At the r2SCAN+rVV10 level, t-phase HfO2 (P42/nmc) with 12.5 cation % Si filled layer by layer into adjacent cation planes stacked along [100] of the polar phase (Hf28Si4O64 supercell, zero stress) (remark: the tetragonal cell is distorted, and is tetragonal only on average) shows a mean Bader charge of Si of 3.31 e, a mean Bader charge of Hf of 2.74 e and a mean Bader charge of O of -1.40 e.